Calculated properties

## short-circuited TiN(111)/wz-Al0.67Sc0.33N(0001)/TiN(111) heterostructure with each electrode terminated by its Ti plane, 8 cation planes thick, zigzag ordering of the rarer cation, rock-salt TiN electrode strained to the film, abrupt single-domain, Mo substituted for all metal of the first electrode plane at the top interface, P oriented away from the top interface
RPBE on r2SCAN+rVV10 geometries results
remark: not checked against measurements; the electrode is strained by up to 5.6%; an electrode reconstructed
shift of the top interface's electron barrier from the unmodified interface's: 0.11 eV

## amorphous In-Ga oxide (In:Ga = 1:1), Ga atom (bonded to 4 O; 2.62 Å from the defect) at an O vacancy with one H 2.5 Å away (charge -1; as H on metal; the missing O was bonded to 3 In; the metals nearest to the vacant site are In at 1.6 Å, In at 1.9 Å, In at 2.2 Å, Ga at 3.2 Å and In at 3.5 Å)
HSE06 on r2SCAN geometries results
remark: such values missed their lab check; a learned potential made the glass; metals trap two of the electrons, and in HSE06 such forms are almost never as stable as charge +1
quadrupole coupling C_Q of ⁷¹Ga: 20.4 MHz